DFT results

optB88-vdW gives BeCdZn2S4 in R3m, No. 160 a theoretical band gap of 1.7 eV.